Simulation summary

crystal & space group & case & theory & remark & result \\
\hline
tetragonal Hf$_{2}$GeSiO$_{8}$ & I$\bar{4}$, tetragonal & +3% strain along [100], no Poisson relaxation & PBEsol & doubtful & mean electron mass 1.18 electron masses \\
CdZnMo2O8 & P2 & -0.8% biaxial strain in the (100) plane & PBE0@PBE & - & calculated smallest direct gap 4.786 eV \\
cubic cobalt zirconium hexafluoride & Fm$\bar{3}$m, cubic & - & r2SCAN & - & density of states within about 0.2 eV of the Fermi level 0.961 states/eV per atom; spin polarisation near the Fermi level -100 %; largest spin moment on one atom 2.635 μB \\
cubic KCaZrTaO$_{6}$ & F$\bar{4}$3m, cubic & at p = 4 GPa & SevenNet-l3i5 (machine-learned potential) & - & volume 13.5 Å³ per atom \\